Computed values

According to rev-vdW-DF2, the reaction Ru(CO)2* → Ru(CO)* + CO* on Ru(10-15) (remark: this method missed its lab check) has an E_a from the adsorbed reactant of 0.05 eV.
At the r2SCAN+rVV10//rev-vdW-DF2 level, the reaction Mo((CH3)3CN)(N(CH3)2)2* → Mo(N(CH3)2)2* + (CH3)3CN* on Mo(321) (remark: the same calculation in rev-vdW-DF2 missed its lab check) shows an E_a from the adsorbed reactant of 0.37 eV.